r²SCAN run on Hf in P63/mmc, Cl migration by the interstitial mechanism, at the highest saddle for diffusion in three dimensions, Cl next to 6 Hf finished: shortest Cl-Hf distance = 2.31 Å, distance of Cl from the nearest ideal Hf site = 1.64 Å, length of Cl's hop = 1.95 Å